DFT results

compound & symmetry & case & functional & remark & result \\
\hline
reaction Ta(N(CH3)2)5(NH)* → Ta(HN(CH3)2)(N(CH3)2)4N* on N-terminated ε-TaN(10-11) & - & - & rev-vdW-DF2 & this method missed its lab check; only an estimate, as no saddle converged & activation barrier relative to the adsorbed reactant 1.22 eV \\
H₃O⁺-assisted hydrolysis of the Ti–N bond of Ti(OH)₃-NHTi(OH)₃ (a model cluster for the oxidized titanium nitride surface) in water & - & explicit solvation by 3 extra waters, 1 molar etchant, hydrolytic mechanism & ωB97M-V/C-PCM//B3LYP-D4 & this method missed its lab check; includes the metal's uptake of water; the metal may hold too few waters; forms with a further bridge, which can be much lower, were left out & ΔG of the reactant complex vs. separated reactants (25 °C) -59.5 kJ mol⁻¹; relative Gibbs energy of the post-reaction complex (25 °C, separated reactants as zero) -129.3 kJ mol⁻¹ \\
hafnon (HfSiO₄) & - & fluorine-titanium pair (FO–TiHf), most stable configuration of each charge state & HSE06 & not checked against measurements & (0/+) thermodynamic transition level above the valence band edge 3.24 eV; pressure dependence of the (+1/0) level above EV, d(ET − EV)/dP 31 meV/GPa; rate of change with pressure of EC − ET for the (+1/0) level -6 meV/GPa \\
solid Cr(C10H21O)3O (C10H21O has SMILES CC(C)(C)C(C)([O-])C(C)(C)C) & - & molecular solid, space group: C2/c, formula units per primitive cell: 4 & r2SCAN+rVV10//rev-vdW-DF2 & the same calculation in rev-vdW-DF2 missed its lab check on differences between like compounds & electronic energy change on sublimation (no vibrational terms) 166.4 kJ mol⁻¹; latent heat of sublimation at 298 K, estimated by subtracting 2RT from the static energy 161.5 kJ mol⁻¹ \\
Ta & P4₂/mnm, No. 136 & B bound to a monovacancy, most stable of the inequivalent Ta sites, vacancies equilibrated, in B₂H₆/H₂ at 1 bar each, assuming no compound precipitates & RPBE on rescaled r2SCAN geometries & not checked against measurements & log₁₀ solubility of B (B/host atomic ratio) at 100 °C -6.8 \\
bare zinc-blende ZnS(110) & - & O atom (bonded to C, and to Zn of the surface; accepting an H bond from O) of intact adsorbed acetylacetone (enol), at a coverage of 0.82/nm² & r2SCAN on r2SCAN+rVV10 geometries & - & O Bader charge (ground state) -1.22 e \\
bare tetragonal SrTiO3(001), SrO-ended & - & ordered monolayer of the carboxylic acid C7H6O2 (R-COOH → RCOO* + H*, R = phenyl, H* on a surface anion) & rev-vdW-DF2 & not checked against measurements; a small difference, which magnifies errors & ΔE per added molecule (2.20 → 3.30 molecules/nm², ΔE < 0 favorable) -2.1 eV; ΔE per added molecule (3.30 → 4.95 molecules/nm², ΔE < 0 favorable) -1.8 eV \\
AlN & - & substitutional titanium on the aluminum site (TiAl), charge 0, spin 1/2, about Cs symmetry, nucleus: Ti with 4 N at 1.96 to 2.06 Å, part of the defect and with the most spin & HSE06 & transition-metal guests' couplings missed their lab check; much of the isotropic part may be the PAW potential's error; the orbital term is left out, and may be large & ⁴⁷Ti principal hyperfine coupling constant (smallest in magnitude) 20.1 MHz; principal value of A(⁴⁷Ti) with the second-largest magnitude 20.5 MHz; ⁴⁷Ti hyperfine matrix eigenvalue with the largest absolute value 68.7 MHz; core contribution to A_iso(⁴⁷Ti) 55.9 MHz \\
slab model of the orthorhombic Pbcn Hf₀.₅Zr₀.₅O₂ (111) surface (free-standing, 5 cation layers) & - & indices in the a, b, c = 4.9, 5.7, 5.2 Å setting, Hf/Zr alternating plane by plane, after adsorption of 4 H₂O per side per 48 Å² cell & PBEsol on r2SCAN+rVV10 geometries & the same calculation in r2SCAN+rVV10 missed its lab check; the bare film is only metastable & [E(slab + n H₂O) − E(bare slab) − n E(H₂O)]/n -1.286 eV \\
rutile MgF₂ & - & substitutional iridium on the magnesium site (IrMg) & HSE06 & - & zero-phonon transition energy for hole capture by the q = 0 defect 5.76 eV; lattice reorganization energy λ (h⁺ capture, initial q = 0) 2.51 eV; average phonon energy ⟨ħω⟩ for hole trapping at a defect of charge 0 50 meV; lower bound on the HR factor for hole capture at charge 0 49.7; classical barrier for nonradiative hole capture in charge state 0 1.06 eV; peak emission energy Eem for hole capture at charge 0 (if radiative) 3.25 eV \\
α-cristobalite SiO2(101) with 4.9 single silanols per nm² & - & band of the bend of OH bonded to Hf and Si (mixed with the Si-O stretch of O bonded to Hf and Si; 2 modes per cell) at the reacting site after the step O-HfBr3* + NH3 → O-HfBr2(NH2)* + HBr (earlier: HfBr4 binds at O-H and loses Br as HBr), 1.6 nm² cell & rev-vdW-DF2 & not checked against measurements; the product may have lower forms & per-cell infrared absorption intensity for light polarized normal to the surface 500 km/mol \\
lone Au atom on a substrate-free pristine 1T-PtSe₂ single layer & - & - & r2SCAN+rVV10 & this method missed its lab check; may not be converged & ETS (through-sheet penetration, free atom = 0) 0.41 eV; transition-state energy for passing through the sheet, relative to bulk Au 4.22 eV \\
hydroxylated m-ZrO₂(1̄11) at a bridging OH coverage of 4.5 nm⁻² & - & Si atom (bonded to 4 Cl, and to 2 O of the surface) of intact adsorbed SiCl4, at a coverage of 0.75/nm² & PBEsol ΔSCF on r2SCAN+rVV10 geometries & its lab check passed, but had no case like this; partly dissociated, with a bond stretched by over 18%; a bond of the surface opens & Si 2p3/2 BE (vs. E_vac of the adsorbate-free surface, one-point calibration to experiment) 107.53 eV \\
amorphous In-Ga-Zn oxide (In:Ga:Zn = 1:4:1) & - & Ga atom (bonded to 5 O; 3.52 Å from the defect) at an O vacancy (charge 0; the missing O was bonded to 1 In, 2 Ga and 1 Zn; nearest metals Ga at 1.5 Å, Zn at 1.8 Å, In at 2.3 Å, Ga at 2.8 Å and Zn at 3.1 Å) & HSE06 on r2SCAN geometries & such values missed their lab check; a learned potential made the glass & ⁷¹Ga quadrupole coupling C_Q (eQV_zz/h) 12.5 MHz \\
gaseous Cu(P(CH3)3)Cl & - & - & ωB97X-D3(BJ) & - & dipole moment μ 9.49 D \\
reaction Mo(acac)3(g) + 3 BH3(g) → Mo(s) + 3 BH2OC(CH3)(CHC(CH3)(O))(g) + 3/2 H2(g) & - & acac: acetylacetonate & optB88-vdW//rev-vdW-DF2 & this method missed its lab check, putting depositions too far uphill & reaction energy without zero-point or thermal corrections -4.42 eV; reaction free energy at 200 °C with each gas at 1 bar -4.52 eV; reaction free energy at 300 °C with each gas at 1 bar -4.56 eV; reaction free energy at 400 °C with each gas at 1 bar -4.60 eV \\